Computed values

Crystal  Case  Theory  Remark  Segregation energy at the most stable site, relative to a substitutional site in bulk MoSi₂ (negative = favorable segregation) [eV]
Al on Mo sites at the (211) twin boundary in C11b MoSi₂  1 solute atom per 0.85 nm²  r²SCAN  not checked against measurements  -1.33
B substituting for Si at the coincidence interface of tetragonal MoSi2(110) with TiN(001)  one solute atom per 1.06 nm², matched at 6:12 surface cells, rotated by 1.7°, TiN strained by 2.7% and -3.8%  RPBE  not checked against measurements; an idealized interface, with no sites tried inside the TiN  -0.83
C on the Si site at the tetragonal MoSi₂(110)/N-terminated wurtzite AlN(0001̄) coincidence interface  areal solute density 1/0.71 nm⁻², commensurate 4:9 surface cells, θ = 0.1°, ε(AlN) = -2.8%, -3.1%  GGA-PBEsol  not checked against measurements; an idealized interface, with no sites tried inside the AlN; the solute relaxes over 1 Å off that site  -1.31